1. Na2ZnGeO4 [Pc, no. 7]: GLLB-SC computed difference between the direct and fundamental band gaps (GLLB-SC) 0.06 eV